compound, case, method, remark, thermodynamic transition level ε(+1/0) relative to the valence band maximum of amorphous In2O3 [eV], thermodynamic transition level ε(0/-1) relative to the valence band maximum of amorphous In2O3 [eV], thermodynamic transition level ε(-1/-2) relative to the valence band maximum of amorphous In2O3 [eV]
indium-vacancy–hydrogen complex near the interface of an amorphous HfO2 film on amorphous In2O3, "a-In2O3 side of interface 1, d = 0.8 Å", HISS, one site in one model; a metastable level in HSE06; the same calculation in HSE06 missed its lab check, 1.36, 1.96, 1.50